First-principles data

Calculations on YLuC3N6 (Cm) (on the lattice of YScC3N6) with DD-PBE0 yield a calculated min. direct gap of 4.296 eV and a median optical excitation energy of 8.913 eV.
With GGA-PBEsol, we obtain for Sn2SiGeO8 (No. 119) (remark: without LO-TO splitting) a top zone-centre optical mode of 953 cm^-1.
Calculations on MgFe2B2 (No. 139) with PBEsol+SOC (remark: not the ground state) yield a net magnetic moment μ of 0.44 μB/atom.
Calculations on Sc3Ti2N4 (No. 166) (in the unit cell of Sc3Zr2N4) with HSE yield an average DOS within approximately ±0.2 eV of the Fermi level of 0.305 states/eV per atom.
With GGA-PBEsol, we obtain for rock-salt MgSe a mean atomic volume of 20.2 Å³ per atom.
Calculations on Ca2Rh (No. 140) with GGA-PBEsol (remark: without LO-TO splitting) yield a top zone-centre optical mode of 217 cm^-1.
With optB86b-vdW, we obtain for C6H3I3 (No. 19) (under 6 GPa pressure) a hole effective mass (harmonic mean over directions) of 1.027 m_e.
With GGA-PBEsol, we obtain for ZnS (No. 186) (-1.2% [11-20] uniaxial strain) an effective mass of electrons of 0.17 m_e. As measured, unstrained ZnS (phase not stated) has an electron mass of 0.28 m_e (at Γ).
With r²SCAN, we obtain for Sr4As2ClBr (P-1) (P-1 order) a formation energy per atom of -1.93 eV per atom.
Calculations on Mn4FeRu3Ni4Ga4 (No. 215) (+0.75% [111] uniaxial strain) with GGA-PBEsol yield a mean atomic volume of 12.2 Å³ per atom.
Calculations on C2N2Te2Se (Pnma) (at 1 GPa) with r2SCAN+D3(BJ) yield a mean atomic volume of 22.9 Å³ per atom.
With HSE, we obtain for MoRh3Al2 (No. 123) a mean atomic volume of 13.4 Å³ per atom.
Calculations on RuB (No. 71) with r2SCAN+SOC yield an average DOS within approximately ±0.2 eV of the Fermi level of 0.296 states/eV per atom and an average electron speed at the Fermi level of 6.471 10⁵ m/s.
With MS0, we obtain for Ga4AlP3As2 (No. 44) a mean atomic volume of 21.4 Å³ per atom.
Calculations on DyFe3B2 (No. 191) with GGA-PBEsol yield a degree of spin polarisation around EF of -63.36 %, a shear modulus (VRH average) of 73.28 GPa, a Young's modulus E in the Hill approximation of 195.5 GPa, an elastic modulus C11 of 314.6 GPa, an elastic modulus C12 of 179.4 GPa and an elastic modulus C13 of 177.9 GPa.
Calculations on Cu2ZnSiO4 (C2/m) with GGA-PBEsol yield a mean atomic volume of 10.3 Å³ per atom.
With HSE, we obtain for AuCuFe2O4 (No. 187) a calculated E_gap of 1.00 eV.
Calculations on FeIrPt6 (I4/mmm) with LDA yield a mean atomic volume of 14.2 Å³ per atom.
With GFN1-xTB (tight binding), we obtain for ZrSi4C5 (No. 156) (remark: without LO-TO splitting) a top zone-centre optical mode of 830 cm^-1.
Calculations on PF5 (No. 85) with HSE06+D3 yield a calculated E_gap of 8.97 eV.
With GGA-PBEsol, we obtain for PdNiSn6 (No. 2) an average DOS within approximately ±0.2 eV of the Fermi level of 0.470 states/eV per atom.
With r²SCAN, we obtain for Fe3GaN (Cmcm) (+0.5% biaxial strain in the (001) plane) an a of 2.828 Å, a lattice parameter b of 10.09 Å, a c lattice constant of 7.666 Å, a mass per unit volume of 7.632 g/cm3, a mean distance to the closest neighbouring atom of 2.045 Å and a shortest Ga–X distance (X in the first shell) of 2.473 Å.
With PBEsol+DMFT, we obtain for TiMnTe4 (C2/m) a largest persistent d-electron local moment in the paramagnet of 3.392 μ_B and a largest instantaneous d-shell magnetic moment of 3.577 μ_B.
Calculations on SrMgSSe (No. 160) with B1WC yield a calculated min. direct gap of 3.698 eV.